formula & space group & theory & calculated band gap [eV] \\
\hline
Mg$_2$OsH$_6$ & P$\bar{3}$m1, No. 164 & HSE06 & 4.12 \\